crystal	space group	case	theory	remark	γ_surf [J m-2]
Nb2B3	Cmcm	(101) surface	r2SCAN meta-GGA	-	2.71
BrCu₄S₃(010) slab	Pmn2₁	-	r2SCAN meta-GGA	-	0.33
HgZnS2	R3m	(11-20) surface	r2SCAN meta-GGA	-	0.29
Hf₆RuSb₂(112̄0) slab	P6̄2m	-	r2SCAN meta-GGA	-	1.64
IrLaSn(112̄0) slab	P6̄2m	-	r2SCAN meta-GGA	-	1.14
Ga₃Mn₅(010) slab	Cmmm	-	r2SCAN meta-GGA	-	1.38
RuSi₃Th(100) slab	I4mm	-	r2SCAN meta-GGA	-	1.52
GeIn₄S₃(101) slab	I4/mmm	-	r2SCAN meta-GGA	-	0.46
CrGeNb(112̄2) slab	P6̄2m	-	r2SCAN meta-GGA	-	2.11
Bi14O16(SO2)(SO4)4	C2	(100) surface	r²SCAN+rVV10	may be polar	0.56
BiInMg₁₄(101̄1) slab	P6̄m2	-	r2SCAN meta-GGA	-	0.63
CaZr2Ir2	I4/mmm	(105) surface	r2SCAN meta-GGA	-	1.49
ordered Hf₁.₅Zr₀.₅C(0001) slab	R3̄m	-	r2SCAN meta-GGA	-	1.79
Ag₇Hg₂Mg₃(001) slab	C2/m	-	r2SCAN meta-GGA	-	0.93
NdTh5	P4/mmm	(103) surface	r2SCAN meta-GGA	-	1.07
FeMn₂Sn₃(110) slab	Cmmm	-	r2SCAN meta-GGA	-	1.06
antifluorite Na₂Se(111) slab	Fm3̄m	-	r²SCAN+rVV10	-	0.33
chalcopyrite-type P₂SnZn(211) slab	-	-	r²SCAN+rVV10	-	0.99
Zr3TaSi2	Fmm2	(131) surface	r2SCAN meta-GGA	-	2.24
ordered Mg₀.₅Hg₀.₅SnP₂(001) slab	I4̄	-	r²SCAN+rVV10	may be polar	0.87
Bi₁₆O₂₅(211) slab	I4̄2m	-	r²SCAN+rVV10	perhaps lowered by a distortion	0.59
spinel O₄Rh₂Zn(311) slab	-	-	r2SCAN meta-GGA	-	1.87
O₇Sc₂Ti₂(201̄) slab	C2/m	-	r2SCAN meta-GGA	-	1.10
chalcopyrite GeSb₂Zn(114) slab	I4̄2d	-	r²SCAN+rVV10	-	0.71
Na₁₃Pb₂(110) slab	P1̄	-	r2SCAN meta-GGA	-	0.26
AgGaO₈Se₂(112̄) slab	C2/m	-	r²SCAN+rVV10	-	0.72
B₂GeMg₂Rh₅(100) slab	P4/mbm	-	r2SCAN meta-GGA	-	2.04
AgF₅Li₂(110) slab	C2/m	-	r2SCAN meta-GGA	perhaps lowered by a distortion	0.14
Ba₃IrO₆(100) slab	C2/m	-	r2SCAN meta-GGA	-	0.84
MgO₄Os(010) slab	Cmmm	-	r2SCAN meta-GGA	-	0.83
Sb2TeBr	R-3m	(0001) surface	r²SCAN+rVV10	-	0.11
FePd6Bi	Fm-3m	(100) surface	r2SCAN meta-GGA	-	1.42